Calculations on Mn2Ga3 in P4/m with PBEsol+DMFT at 600 K with a fixed double counting yield a magnetic-ion character at the poorer band edge in DMFT, set to 0 if gapless or if a wide band determines the gap of 0.00 %.
With r2SCAN meta-GGA, we obtain for Hf3AsN in Cmcm a volume of 16.0 Å3/atom.
With r2SCAN+rVV10, we obtain for ordered Mg0.5Hg0.5Te in R3m a volume of 34.0 Å3/atom.
With r2SCAN+rVV10, we obtain for InGeTe3 in R-3 a shear modulus μ of 15 GPa and an elastic modulus of 38 GPa.
Calculations on the CaGeN(210) surface in P4/nmm with r2SCAN+rVV10 yield an E_vac − EF of 3.03 eV.
Calculations on YSc(PO4)2 in I-4m2 with r2SCAN meta-GGA yield a bulk modulus B of 157 GPa.
With r2SCAN meta-GGA, we obtain for the intermetallic HfV2Ga4(001) surface in I4/mmm a surface energy of 1.78 J/m².
With HSE06 hybrid DFT, we obtain for RbCrV2O7 (rubidium chromium vanadium oxide) in P2/c a calculated smallest valence-to-conduction band separation at the same k-point of 3.22 eV.